Computed values

Compound & Space group & Functional & Theoretical density [g/cm^3] & Formation energy ΔE$_{cp}$ relative to the most competing phases [meV atom⁻¹] & Atomization energy per atom [eV per atom] \\
\hline
AgZn$_2$InTe$_4$ & I-42m, tetragonal & r²SCAN & 5.74 & 11 & 2.62 \\